{"compound": "amorphous SiO2 with 4.1 OH per nm²", "system": "etch step (*O)3Si(OH) + H2O(g) + NH3(g) → (*O)2Si(OH)2 + *OH + NH3(g) (H2O breaking the Si-O back bond, with NH3 as the proton's relay), at the Si that starts bonded to O at 1.59, O at 1.62, O at 1.64 and O at 1.65 Å, whose 1.62 Å bond breaks, 1.45 nm² cell", "method": "RPBE//r²SCAN+rVV10", "remark": "not checked against measurements; one patch of a glass that a learned potential made; one site of one small amorphous model; the surface is metastable, as it has a lower form", "pre-reaction coadsorption energy of the two molecules (negative values indicate binding) [eV]": -0.97, "overall reaction energy (isolated reactants to isolated products) [eV]": 0.68, "ΔE_rxn (separated reactants → separated products, best site found) [eV]": -1.04, "reaction energy before product desorption (relative to isolated reactants) [eV]": 0.38}
{"compound": "Si(100)-(2×1), with one H on each dimer atom", "system": "etch step (*Si)2(*SiH)SiF + HF(g) + H2O(g) → (*Si)2SiF2 + *SiH2 + H2O(g) (HF breaking the Si-Si dimer bond, with H2O as the proton's relay; doped with As; As in place of a subsurface Si, two bonds from the site), 1.18 nm² cell", "method": "RPBE//r²SCAN+rVV10", "remark": "not checked against measurements; a state is metallic, and so sensitive to the k-mesh", "pre-reaction coadsorption energy of the two molecules (negative values indicate binding) [eV]": -0.32}